Task: estimate the RPBE at r2SCAN's lattice result for a P–H defect pair (P(C)–H(i)) in 4H-silicon carbide in P6_3mc (4H host, defect with charge 0 and Cs point-group symmetry).
Answer: length of the shortest H–Si bond at the defect center 1.556 Å